Simulation summary

Task: estimate the rev-vdW-DF2//r2SCAN+rVV10 result for the reaction Mo(NMe2)4 → Mo(NMe2)3* + NMe2* (Mo(NMe2)4 = tetrakis(dimethylamido)molybdenum) at a full inhibitor layer of acetic acid (bound by AcOH → C2H3O* + O* + ½ H2; 3.9 per nm²) on clean (110) surface of molybdenum (1.54 nm² of surface per supercell) (remark: not checked against measurements; the inhibitors move aside, over an unknown barrier).
Answer: ΔE<sub>r</sub> for forming the adsorbed products from the non-interacting reactants -0.12 eV